DFT results

Compound & Symmetry & Case & Theory & Remark & Result \\
\hline
Cu4RbCsCl4I2 & Pm & - & HSE06 & doubtful & hole mass (harmonic mean over directions) 2.353 m_e \\
Ta4Pt3 & P6/mmm & - & PBEsol & - & volume 16.5 Å³ per atom \\
calcium silver tin arsenide Ca3Ag2Sn2As4 & P-3m1 & - & r2SCAN+rVV10 & - & volume 25.2 Å³ per atom \\
Ta-Nb-W compound TaNbW6 & P4/mmm & - & PET-MAD-S 1.6 (machine-learned potential) & - & volume 16.4 Å³ per atom \\
nickel indium aluminum oxide NiIn2AlO6 & R3 & - & PBEsol & - & magnetic moment 0.10 μB per atom \\
Hg3Cd2S3Se2 & Imm2 & - & GW (G0W0@r2SCAN) & - & computed smallest direct gap 0.365 eV \\
Zr-W-Zn compound Zr5WZn2 & I4/mmm & under biaxial strain of -3% in the (110) plane & WC & - & density of states within about 0.2 eV of the Fermi level 1.118 states/eV per atom \\
Ba-Ni-Al compound Ba2NiAl & R3m & with the lattice vectors of Ba2IrAl & PET-OMat-S (machine-learned potential) & - & elastic constant C11 16.68 GPa; elastic constant C12 11.03 GPa; elastic constant C13 -2.70 GPa; elastic constant C33 -2.21 GPa; elastic constant C44 -0.19 GPa \\
vanadium molybdenum sulfide V2MoS8 & Cmm2 & - & r2SCAN+D3(BJ) & - & lattice constant a 4.371 Å; lattice constant b 22.29 Å; lattice constant c 5.812 Å; density 2.664 g/cm³; mean distance to the nearest neighbour 2.145 Å; shortest distance from S to its first shell of neighbours 2.006 Å \\
strontium manganese fluoride SrMn2F6 & P-31m & - & PET-OMat-S (machine-learned potential) & - & lowest optical phonon at the zone centre (negative if imaginary) 96.93 cm⁻¹ \\
Mg3Cd3TeS3Se2 & Cm & - & GW (G0W0@r2SCAN) & - & computed smallest direct gap 2.636 eV \\
MnCo2Mg3 & P4/mmm & - & HISS & doubtful: it relaxed to a cell whose proportions differ from the given one's by over 8% & density of states within about 0.2 eV of the Fermi level 0.268 states/eV per atom; spin polarisation near the Fermi level -18.57 %; largest spin moment on one atom 4.688 μB \\
scandium indium aluminum nitride Sc4InAl2N7 & R-3m & at 3 GPa & HSE06 & - & computed smallest direct gap 2.759 eV \\
Re-Ir-Ni-Ga compound Re2IrNi3Ga2 & P-4m2 & with the lattice vectors of Mn2IrNi3Ga2 & PBEsol & - & mean distance to the nearest neighbour 2.495 Å; mean distance from the Re site to its 12 nearest neighbours 2.592 Å \\
aluminum ruthenium oxide AlRuO3 & Pm-3m & - & PBEsol & doubtful: two programs disagree under PBEsol & extinction coefficient at 193 nm 1.987 \\
Zr-Co compound ZrCo5 & P6/mmm & - & PBEsol+DMFT & - & largest lasting moment of a d shell in the paramagnet 0.551 μB; largest instantaneous moment of a d shell 1.529 μB; mass enhancement of the quasiparticles 1.874 \\
CoNi2In3 & P4/mmm & - & r2SCAN+SOC & - & density of states within about 0.2 eV of the Fermi level 0.454 states/eV per atom; largest spin moment on one atom 1.304 μB; largest orbital moment on one atom, in size 0.052 μB \\
silver nickel fluoride AgNiF4 & P21/c & FM configuration & PBEsol & - & volume 11.9 Å³ per atom \\
Mg4ZnSeTe4 & Cm & +1.5% biaxial strain in the (001) plane & HSE06 & - & longest distance from Zn to its first shell of neighbours 2.705 Å; strain normal to the (001) plane -1.628 % \\
SrZrTeO6 & P312 & at 9 GPa & HSE06 & - & change in volume -8.485 % \\
Sc-Li-Al-Sn compound ScLiAlSn & Pmmm & with the lattice vectors of ScAgAlSn & r2SCAN & - & density of states within about 0.2 eV of the Fermi level 0.284 states/eV per atom; mean Fermi velocity 6.939 10⁵ m/s; shear modulus (Hill average) 49.91 GPa; Young's modulus (Hill average) 117.5 GPa; Poisson's ratio (Hill average) 0.178; longitudinal speed of sound in a polycrystal 5.486 km/s \\
Sc-Ir-Hf compound ScIr2Hf & Fm-3m & - & RPA@PBEsol & doubtful: it includes the strain energy of another functional's geometry & formation energy -0.98 eV per atom \\
VNiAs & Pnma & - & PBEsol+DMFT & - & largest lasting moment of a d shell in the paramagnet 0.352 μB; largest instantaneous moment of a d shell 1.962 μB; mass enhancement of the quasiparticles 1.389 \\
Fe-Pt-Ni compound Fe7Pt2Ni5 & P4/mmm & - & r2SCAN & doubtful: it includes the strain energy of another functional's geometry & formation energy -0.13 eV per atom \\